First-principles data

Formula	Symmetry	Case	Method	Remark	Result
β-Si$_3$N$_4$(0001) surface terminated with 6.0 NH$_2$ and 6.0 NH per nm²	-	band of the Si-N stretch of NH2 bonded to Si (mixed with the rock of CH3 bonded to Si; one mode per cell) at the reacting site after the step N-H* + SiMe3Cl → N-SiMe3* + HCl, 1.5 nm² cell	r2SCAN+rVV10	not checked against measurements; the product may have lower forms	infrared intensity (per cell, field normal to the surface) 9.4 km/mol
pristine (110) surface of rutile SnO$_2$	-	ordered monolayer of the amine C12H27N (R-NH2 → RNH2*, R = dodecyl), 2.33 molecules per nm², 1 per cell	rev-vdW-DF2	not checked against measurements; sensitive to the slab's thickness	reaction energy per molecule (from the uncoated surface and the gas, negative if favourable) -2.88 eV; reaction energy per area (from the uncoated surface and the gas, negative if favourable) -6.7 eV/nm²
amorphous In-Ga oxide (In:Ga = 1:1)	-	O atom (bonded to 3 In and 1 Ga; to 2 In and 1 Ga without the defect; 2.46 Å from the defect) at an O vacancy holding one H (charge -1; as H on metal; the missing O was bonded to 3 In and 1 Ga; nearest metals Ga at 1.7 Å, In at 2.0 Å, In at 2.4 Å, In at 2.7 Å and In at 2.9 Å)	HSE06 on r2SCAN geometries	such values missed their lab check; a learned potential made the glass; the structure isn't a minimum in HSE06; it may ionize in a larger cell; metals trap two of the electrons, and in HSE06 such forms are almost never as stable as charge +1	quadrupole coupling C_Q of ¹⁷O 2.87 MHz
an O vacancy with added H near the interface of Hf0.5Zr0.5O2/SiO2 on Si(001)	-	0.1 Å into the amorphous SiO2 from interface 2, the first interface of SiO2 with Hf0.5Zr0.5O2	r²SCAN	one site in one model; the passivant doesn't stay bonded at the defect; its depth differs with its charge; not checked against measurements	binding energy (positive if bound) relative to a free H atom (charge +2 before and after) 1.08 eV
O migration in bulk Mo	-	-	RPBE+D4	the same calculation in r2SCAN missed its lab check; the path in the bulk is nearly flat, and its top is unsure	activation energy including any defect formation 0.06 eV
InGaZnO4 (R3m) with Br on 2.78% of the O sites (1.4×10²¹ cm⁻³)	-	crystal with Ga and Zn in separate layers, periodic array of neutral dopants, site beside 1 Ga and 3 Zn, at the undoped r2SCAN lattice, site symmetry m	r²SCAN	not checked against measurements	mean linear lattice strain if the cell were freed 0.874 %; lattice strain along c if the cell were freed 1.709 %; lattice strain perpendicular to c if the cell were freed 0.456 %; linear lattice strain per dopant density 6.41 Å³; calculated change in the band gap from the dopants' lattice strain alone -0.122 eV
amorphous In-Ga-Zn-O (In:Ga:Zn = 2:1:1)	-	O atom (bonded to 1 In, 1 Ga and 1 Zn; to 1 In, 1 Ga and 2 Zn without the defect; 2.92 Å from the defect) at an O vacancy (charge +2; the missing O was bonded to 1 In, 2 Ga and 1 Zn; nearest metals Ga at 2.1 Å, Ga at 2.3 Å, In at 2.7 Å, Ga at 3.0 Å and Zn at 3.0 Å)	HSE06 on r2SCAN geometries	such values missed their lab check; a learned potential made the glass; includes a lasting rearrangement of the glass	quadrupole coupling C_Q of ¹⁷O 2.60 MHz
wurtzite GaN	P6$_3$mc	Zn–S defect pair (Zn$_{\mathrm{Ga}}$–S$_{\mathrm{N}}$), charge 0, Cs symmetry, local vibrational mode: the 3rd highest of 3, in a phonon gap	r²SCAN	-	share of the mode's kinetic energy (on the defect's S) 0.73; share of the mode's kinetic energy (on a Zn 2.26 Å from the defect's S) 0.07; share of the mode's kinetic energy (on a Ga 2.24 Å from the defect's S) 0.06; share of the mode's kinetic energy (on a Ga 2.23 Å from the defect's S, the higher in share of 2 such) 0.05; share of the mode's kinetic energy (on a Ga 2.23 Å from the defect's S, the lower in share of 2 such) 0.05; angle of the motion from the c axis (for the defect's S) 67 degrees
amorphous gallium-zinc oxide (2:1 Ga:Zn)	-	Ga atom (bonded to 5 O at 1.87 to 2.16 Å), defect-free, quenched sample 8	r2SCAN with semicore states	such values missed their lab check; a learned potential made the glass	quadrupole coupling C_Q of ⁷¹Ga -3.2 MHz
gas-phase dissociation 4-MeOC6H4NH2 → C6H6NO (SMILES Nc1ccc([O])cc1) + CH3	-	parent molecule: 4-methoxyaniline	CCSD(T)//ωB97X-D3(BJ)	not checked against measurements	bond dissociation energy at 0 K 2.45 eV
polar orthorhombic (Pca21) HfO$_2$ with Sr on 3.12% of the cation sites and Ta on 6.25% of the cation sites	-	stress-free, one quasi-random Hf29Ta2SrO64 cell, uniform polarization reversal with oxygen crossing the cation planes, through Pbcm	HSE06 on r2SCAN+rVV10 geometries	not checked against measurements	switching barrier 186.5 meV per formula unit
wurtzite ZnO(0001) thin-film capacitor with its top and bottom Mo(110) electrodes shorted together	-	8 cation planes thick, bcc Mo strained to fit the film, single domain	LDA on r2SCAN+rVV10 geometries	not checked against measurements; an interface reacted; carriers spilled into the film in r2SCAN+rVV10, so barriers and fields reflect a pinned band edge, not the interface	out-of-plane electric field in the film (negative if it opposes the polarization) 0.2 MV/cm
4H polytype SiC(11$\bar{2}$0), adsorbed F coverage 14.9 nm⁻² on the initially clean surface	-	removal of one surface atom as CF4(g), 1.07 nm² cell	rev-vdW-DF2//r2SCAN+rVV10	not checked against measurements; a rebuilt layer, which a real surface needn't reach; an upper bound	removal energy (at the easiest site found, with any ligands taken from the surface) 6.27 eV
reactant complex of the gas-phase oxidative addition IrCp + CH3OH → IrH(CH3O)Cp	-	triplet	ωB97M-V//ωB97X-D3(BJ)	not checked against measurements; strong spin-orbit coupling is left out	enthalpy at 298 K relative to the separated reactants -106.6 kJ/mol
clean copper (110) surface	-	ordered monolayer of the phosphonic acid C6H7O3P (R-PO(OH)2 → RPO3H* + ½ H2, R = phenyl), 3.19 molecules per nm², 2 per cell	rev-vdW-DF2	this kind of calculation missed its lab check; such tilts were far too large	mean tilt of the tails from the surface normal 28.5 degrees
NbB2	P6/mmm	F trapped at a vacancy of Nb, F next to 1 B, host B displaced off the lattice sites, including the vacancy's formation, F taken from F2 gas, removed Nb referred to the pure element	r²SCAN	not checked against measurements; the real crystal is probably full of vacancies, unlike this ideal one	solution energy (without zero-point energy) 1.26 eV; solution energy (with zero-point energy) 1.32 eV
A-type La$_2$O$_3$	-	La-site Sb (Sb$_{\mathrm{La}}$), net spin 0 μB at charge 0 and 1 μB at charge -1	HSE	one charge is never the lowest (negative U); the host also self-traps holes; such energies were too low in their lab check	vertical emission energy if radiative (hole capture at charge -1) 2.53 eV
wurtzite GaN with Ca on 8.33% of the cation sites and Zr on 8.33% of the cation sites	-	(0001) film at 0% biaxial strain, one quasi-random Ga40Ca4Zr4N48 cell, uniform polarization reversal through the layered hexagonal structure	GGA-PBEsol	the same calculation in r2SCAN+rVV10 missed its lab check; real films switch at far lower fields	intrinsic coercive field from the path's steepest slope (forward) 32.9 MV/cm; intrinsic coercive field from the path's steepest slope (backward) 32.0 MV/cm
amorphous In-Ga-Zn-O (In:Ga:Zn = 1:4:1)	-	O atom (bonded to 4 Ga at 1.86 to 2.27 Å), defect-free, quenched sample 4	LAK on r2SCAN geometries	such values missed their lab check; a learned potential made the glass	quadrupole coupling C_Q of ¹⁷O -3.31 MHz
reaction of YCl$_3$ with N$_2$H$_4$ to form Y(NH$_2$NH)Cl$_2$ and HCl in the gas phase	-	-	collision-limit rate theory on r2SCAN-D4//ωB97X-D3(BJ)	the same calculation in ωB97M-V missed its lab check on rates; no saddle was found, and the real rate may be far lower; the pair may be trapped as a complex	log10 of an upper bound on the rate constant in cm³ molecule⁻¹ s⁻¹ (100 °C, high-pressure limit) -16.4; log10 of an upper bound on the rate constant in cm³ molecule⁻¹ s⁻¹ (200 °C, high-pressure limit) -15.0; log10 of an upper bound on the rate constant in cm³ molecule⁻¹ s⁻¹ (300 °C, high-pressure limit) -14.0; log10 of an upper bound on the rate constant in cm³ molecule⁻¹ s⁻¹ (400 °C, high-pressure limit) -13.3
reaction Ru(PhEt)* → Ru* + PhEt* on Ru(10-15)	-	PhEt: ethylbenzene	harmonic transition-state theory on RPBE//rev-vdW-DF2	an adsorbate's ring lies on the surface, and has nearly left its metal; the barrier may be too low, as DFT didn't follow the whole path	log10 of the forward rate constant in s⁻¹ (200 °C) 1.8; log10 of the forward rate constant in s⁻¹ (300 °C) 3.7; log10 of the forward rate constant in s⁻¹ (400 °C) 5.1
Zn-doped SiGe (F-43m, 3.7×10²⁰ cm⁻³, 1.56% of Ge sites substituted)	-	ordered alloy, periodic array of neutral dopants, at the undoped r2SCAN lattice, no spin-orbit coupling	TASK on r2SCAN geometries	not checked against measurements	shift on doping of the lowest level into which the valence band edge splits -0.441 eV; spectral weight of the lowest level into which the valence band edge splits 18 %; shift on doping of the second-lowest level into which the valence band edge splits 0.191 eV; spectral weight of the second-lowest level into which the valence band edge splits 81 %
the transition state of the gas-phase protolysis Cu(dmap)2 + CH3CH(CH3)OH → Cu(CH3CH(CH3)O)(dmap) + Hdmap	-	doublet path; Hdmap: 1-dimethylamino-2-propanol, dmap: 1-dimethylamino-2-propoxide	ωB97X-D3(BJ)	-	H-O distance (forming bond) 1.12 Å; H-O Mayer bond order (forming bond) 0.62
θ-Al2O3	C2/m	Sc migration by the vacancy mechanism, path: the lowest for long-range travel along one line, on Al's site, paired with a vacancy of Al, charge -3	HSE	not checked against measurements	migration barrier 2.52 eV
BiSbTe$_3$	P2/m	Bi-site Pd (Pd$_{\mathrm{Bi}}$), an ordered alloy	HSE	an unsure finite-size correction; spin-orbit coupling matters here, and is left out; less sure for a partly filled d or f shell; a charge may not be stable; this method missed its lab check	transition level above valence band (-1/-3) 0.40 eV; transition level below conduction band (-1/-3) 0.23 eV
interstitial H in amorphous In-Sn oxide (In:Sn = 5:1)	-	155-atom sample no. 5, Fermi level at the conduction band minimum, against ½H2	r²SCAN	a learned potential made the glass; not checked against measurements	formation energy at the most stable site (charge +1) -1.77 eV; formation energy at the most stable site (charge -1, counting only the hydride at -1) 1.75 eV; formation energy at the most stable site (charge -1, as a hydroxyl beside two trapped electrons) 1.02 eV
HfSiO$_4$	I4$_1$/amd	P–B defect pair (P$_{\mathrm{Si}}$–B$_{\mathrm{Si}}$), charge +1, spin 1/2, about Cs symmetry, nucleus: Hf with 8 O at 2.07 to 2.34 Å, 3.91 Å from the atom with the most spin	r2SCAN on HSE06 geometries	-	net spin on the atom (in its Voronoi cell) -0.001 electrons
an extra O atom in amorphous TiB2	-	in one cell, at the highest saddle of the easiest endless path, with nearby atoms B 1.36, Ti 1.90, Ti 2.04, Ti 2.40 Å away, without zero-point energy	RPBE on rescaled r2SCAN geometries	not checked against measurements; for H in metallic glasses such barriers are mostly above the measured ones; a learned potential made the glass	activation energy of permeation (per atom, from triplet O2 gas) -0.19 eV; activation energy of diffusion 2.76 eV
the gas-phase ion-pair formation e⁻ + ScCl3(PMe3) → ScCl2(PMe3)⁺ + Cl⁻ + e⁻	-	-	B2GP-PLYP-D3(BJ)//ωB97X-D3(BJ)	not checked against measurements	thermochemical threshold energy at 0 K 7.71 eV
pristine AlN(10$\bar{1}$0)	-	C atom (in C4H12N2Sn; bonded to 3 H and N; C-N 1.47 Å; one of 2 alike) of reacted Sn(NMe2)4 (split into C4H12N2Sn (on Al and N), C2H6N (on Al and N) and C2H6N (on Al)), coverage 0.59 per nm²	r2SCAN on r2SCAN+rVV10 geometries	other products may be lower	Bader charge of C (ground state) 0.34 e; Bader charge of C (with the core hole, counting its charge) -0.79 e; adsorbate's gain of Bader electrons with the core hole (which overstates the charge transfer) 0.18; range of the initial-state C 1s shifts over the like atoms (highest less lowest) 0.25 eV
atomic Ni adsorbed on Ni-terminated δ-Ni2Si(100) (axes b < a < c) precovered with 8.6 SiCl per nm²	-	1.05 nm² cell	rev-vdW-DF2	the layer rearranges into a lower form than its reference	net Bader charge on the adsorbate -0.22 e; work function change on adsorption -0.02 eV; highest harmonic wavenumber of the adsorbate 221 cm-1
Sc_Al in an amorphous-Al$_2$O$_3$ stack between Mo(110) electrodes carrying 6.2×10¹⁴ additional O per cm²	-	2.4 Å from the electrode's outer plane at interface 1, at a site bonded to 5 O, 8.9×10¹³ per cm²	r²SCAN	one site in one model; only its sign was checked against measurements	shift of the electron barrier (positive if the effective work function rises) 0.05 eV